Simulation summary

the gas-phase reaction Cr(iPr-amd)3 + H2O → Cr(OH)(iPr-amd)2 + HiPr-amd, iPr-amd: N,N'-diisopropylacetamidinato / ωB97M-V//PBE0-D3(BJ) (remark: not checked against measurements) / enthalpy change of the reaction at 298 K 76.5 kJ/mol / G(products) − G(reactants) at 298 K and 1 bar 46 kJ/mol / G(products) − G(reactants) at 500 K and 1 bar 28 kJ/mol / G(products) − G(reactants) at 700 K and 1 bar 11 kJ/mol
aqueous equilibrium [WO3(OH)]⁻ + H3PO4 + H2O ⇌ [WO2(HPO4)(OH)(H2O)2]⁻, ligand, in any protonation state: phosphate / PBE0-D3(BJ)/SMD//B3LYP-D4 with 12 explicit outer waters (remark: not checked against measurements, and ωB97M-V/SMD's mean absolute error on binding constants is 1.8 log units) / logarithm of the equilibrium constant (log_10 K) at 25 °C 2.6
glassy AlOF, ligand transfer F* + Sn(acac)2 → acac* + SnF(acac), which hands acac to a top Al atom (originally bonded to 4 F and 2 O), 1.39 nm² surface cell / HSE06-D3(BJ)//r2SCAN+rVV10 (remark: not checked against measurements; one site of one small amorphous model; the starting site has a lower form) / adsorption energy before reaction (negative if bound) -1.95 eV / reaction energy before product desorption, relative to the separated reactants 0.25 eV / E_rxn for the most stable form of the surface found, isolated reactants to isolated products -1.02 eV
TiSi2 (space group Fddd), W migration by the interstitial mechanism, axes a < b < c / PBEsol on r2SCAN geometries (remark: not checked against measurements) / 3D migration barrier 1.32 eV / solution energy at the highest saddle point, relative to bulk W 4.67 eV / ΔE (true interstitial − most stable form, on a host atom's site) 0.34 eV / activation energy for migration as a true interstitial, with no stop on a host atom's site 0.98 eV
gas-phase reaction CH2CHCHCHCCH → CHCCHCHCCH + H2 / r2SCAN-D4//PBE0-D3(BJ) (remark: not checked against measurements) / molar reaction enthalpy at 298 K 192.5 kJ/mol
pristine Ru(0001), surface Ru atom (bonded to 9 Ru, and to Cl of the adsorbate; level with the adsorbate-free surface's top heavy atom; one of 4 alike) beside intact adsorbed WCl5, surface coverage 0.99 nm⁻² / r2SCAN on r2SCAN+rVV10 geometries (remark: at best metastable, as a reacted form is lower) / ground-state q_Bader(Ru) 0.05 e / Q_Bader of Ru (final state, incl. core-hole charge) -0.22 e / CLS_max − CLS_min for Ru 3d5/2 over like atoms (initial state) 0.05 eV
pristine Ir(111), Co atom (bonded to 5 C, and to 3 Ir of the surface) of intact adsorbed CoCp2, surface coverage 0.98 nm⁻² / r2SCAN ΔSCF on r2SCAN+rVV10 geometries (remark: not checked against measurements; partly dissociated, with a bond stretched by over 18%; less sure for a transition metal in a compound) / core-level Co 2p3/2 binding-energy shift (relative to Co bonded to 7 C in gaseous CoCp(CO)2, after adding the adsorbate-free surface's work function) -2.38 eV / initial-state part of the Co 2p3/2 shift (relative to Co bonded to 7 C in gaseous CoCp(CO)2, after adding the adsorbate-free surface's work function) 0.85 eV / final-state (screening) part of the Co 2p3/2 shift (relative to Co bonded to 7 C in gaseous CoCp(CO)2, after adding the adsorbate-free surface's work function) -3.23 eV
hydroxylated α-Al2O3(0001), with 15.3 bridging OH per nm², band of the O-H stretch of weakly hydrogen-bonded OH bonded to two Al (one mode per cell) at the reacting site after the step O-H* + HfI4 → O-HfI3* + HI, 1.4 nm² cell / rev-vdW-DF2 (remark: the product may have lower forms) / average length of the stretching bonds 0.974 angstrom
elemental tantalum (Ta) (space group #229), randomly distributed substitutional Al on Ta sites, 3.0 defects per 100 lattice sites / LDA on PBEsol geometries / Fermi-level DOS per atom 1.2 states/(eV atom)
free-standing brookite TiO2 nanosheet with (010) faces and 4 cation layers, Miller indices referred to a 9.2 × 5.4 × 5.1 Å cell, clean surface / HSE06 on r2SCAN+rVV10 geometries (remark: not checked against measurements; the k-mesh can miss a band edge) / mean electron affinity χ of the two faces, referenced to the bulk conduction band minimum 4.22 eV
gas-phase reaction W(NEtMe)6 → W(NEtMe)5 + NEtMe / ωB97M(2)//PBE0-D3(BJ) (remark: not checked against measurements) / bond dissociation energy at 298 K (as an enthalpy) 238.0 kJ/mol
m-ZrO2(-111) hydroxylated with 4.5 bridging OH nm⁻², reaction O-H* + Zr(NMe2)4 → O-Zr(NMe2)3* + HNMe2 (Zr(NMe2)4 = tetrakis(dimethylamido)zirconium) at a full inhibitor layer of acetic acid (bound by AcOH + OH* → C2H3O2* + H2O; 4.5 per nm²), less one molecule per cell,, 1.33 nm² supercell / r2SCAN+rVV10 (remark: not checked against measurements) / reaction energy from the separated reactants to the adsorbed products -1.71 eV / net reaction energy with reactants and products at infinite separation -1.95 eV
(112) slab of tetragonal MoSi2 with one Ga atom substituted at the Mo site 5.0 Å below its Si-terminated surface / r2SCAN+rVV10 on rescaled rev-vdW-DF2 geometries (remark: the same calculation in rev-vdW-DF2 missed its lab check on pure metals) / formation energy of substitutional Ga at the Mo site relative to GaH3(g) − 3/2 H2(g) and Mo(s) 2.54 eV
Te substituting for Hf at the 180° domain wall on (010) in ferroelectric orthorhombic (Pca2_1) Hf0.5Zr0.5O2, Pbca-like wall with tetragonal mode reversed and polar layers in registry, layered cation order along c, q = 0, defect at (0, 0, 0) in the nonpolar parent cell, one defect per 53 Å² of wall / r2SCAN on r2SCAN+rVV10 geometries (remark: not checked against measurements) / defect binding energy at the domain wall, where positive values favor binding 0.033 eV / abs(ΔE) between the two domains 0.001 eV
aluminium (Al) (space group #225), hydrogen interstitial at a coherent twin boundary (CTB) lying on (111) / PBEsol on rescaled r2SCAN geometries (VASP) (remark: not checked against measurements) / segregation energy at the lowest-energy site in the fault (negative = bound) -0.044 eV
two-atom system of uncharged Li and Se in free space, most stable electronic state found, E = 0 for the dissociated atoms / scalar-relativistic PBE0 (remark: not checked against measurements) / pair potential V(r) at r = 0.35 Å 603.0 eV / pair potential V(r) at r = 0.4 Å 443.0 eV / pair potential V(r) at r = 0.45 Å 331.4 eV / pair potential V(r) at r = 0.5 Å 249.1 eV / pair potential V(r) at r = 0.6 Å 142.7 eV / pair potential V(r) at r = 0.7 Å 84.71 eV